Calculated properties

We ran HSE06 on a Sb-for-Te substitution (Sb_Te) in stannite Cu₂ZnSiTe₄ (1 in 16) and found that its calculated largest spacing between adjacent energy levels near the Fermi level is 0.626 eV and its calculated HOMO-LUMO gap is 0.000 eV. In the lab, undoped Cu2ZnSiTe4 (tetragonal, I-42m) shows a band gap of 1.47 eV.